First-principles data

| compound | case | theory | nearest-neighbour C_ads–Rh_surf distance [Å] | longest C-C bond length in the adsorbate [Å] | max. Rh-C bond length (adsorbate) [Å] |
|---|---|---|---|---|---|
| Rh(EtCp)(chd) adsorbed on Rh(111) | chd: 1,3-cyclohexadiene | rev-vdW-DF2 | 2.26 | 1.54 | 2.39 |